orthorhombic ZrO<sub>2</sub> (110) covered by cubic Cu (100), lattice match 3
functional: r²SCAN+rVV10 with HSE06 band edges
remark: this method failed a lab check: a barrier's change between two metals on one substrate
electron injection barrier: 1.89 eV
hole injection barrier: 3.61 eV
experiment: Cu on ZrO2: Schottky barrier for electrons 3.25 eV (ALD film on (100) Si, internal photoemission)

PtSi/Si (001) metal-semiconductor junction
functional: r²SCAN with HSE06 band edges
remark: this method failed a lab check: a barrier's change on adding atoms
electron injection barrier: 0.830 eV
hole injection barrier: 0.289 eV
experiment: PtSi on Si: Schottky barrier for electrons 0.85 eV (I-V and C-V), Schottky barrier for holes 0.2 eV (300 K, back-sputtered surface, I-V)

cubic ZnS (110) covered by tetragonal TiAl<sub>3</sub> (112)
functional: r²SCAN+rVV10 with HSE06 band edges
remark: this method failed a lab check: a barrier's change between two metals on one substrate
electron injection barrier: 1.13 eV
hole injection barrier: 2.27 eV

rhombohedral Ba<sub>3</sub>V<sub>2</sub>O<sub>8</sub> (0001) covered by cubic Ag (111)
functional: r²SCAN+rVV10 with HSE06 band edges
remark: this method failed a lab check: a barrier's change between two metals on one substrate
electron injection barrier: 2.50 eV
hole injection barrier: 2.84 eV

cubic ZnS (110) covered by cubic Rh (110)
functional: r²SCAN+rVV10 with HSE06 band edges
remark: this method failed a lab check: a barrier's change between two metals on one substrate
electron injection barrier: 1.54 eV
hole injection barrier: 1.87 eV

P6/mmm NdGa2(10-12) on I-42d ZnSnSb2(110)
functional: r²SCAN+rVV10 with HSE06 band edges
remark: this method failed a lab check: a barrier's change between two metals on one substrate; 4f levels left out
electron injection barrier: 0.434 eV
hole injection barrier: -0.0723 eV

TaN/CdSe (10-10) metal-semiconductor junction
functional: r²SCAN with HSE06 band edges
remark: this method failed a lab check: a barrier's change between two contacts on one III–V crystal; this method failed a lab check: a barrier's change between two nitrides or other such compounds on Si or Ge
electron injection barrier: -0.155 eV
hole injection barrier: 1.57 eV

1L-MoSSe (S side down) contacted by W (100)
functional: r²SCAN+rVV10 with HSE06 band edges
remark: the sheet didn't stay whole; this method failed a lab check: a barrier's change between two contacts, against spectra
electron injection barrier: 0.756 eV
hole injection barrier: 1.19 eV

tetragonal YPO<sub>4</sub> (100) covered by cubic Ag (100), lattice match 2
functional: r²SCAN+rVV10 with HSE06 band edges
remark: this method failed a lab check: a barrier's change between two metals on one substrate
electron injection barrier: 3.28 eV
hole injection barrier: 4.59 eV

tetragonal BaTiO<sub>3</sub> (210) covered by hexagonal LaCu<sub>2</sub> (10-10), lattice match 2
functional: r²SCAN+rVV10 with HSE06 band edges
remark: this method failed a lab check: a barrier's change between two metals on one substrate
electron injection barrier: 0.0174 eV
hole injection barrier: 3.27 eV

orthorhombic InS (010) covered by orthorhombic Mo<sub>2</sub>C (010)
functional: r²SCAN+rVV10 with HSE06 band edges
remark: this method failed a lab check: a barrier's change between two metals on one substrate
electron injection barrier: 0.521 eV
hole injection barrier: 1.37 eV

NiSi on BP(001)
functional: r²SCAN with HSE06 band edges
remark: this method failed a lab check: a barrier's change between two contacts on one III–V crystal; this method failed a lab check: a barrier's change between two nitrides or other such compounds on Si or Ge
electron injection barrier: 1.36 eV
hole injection barrier: 0.583 eV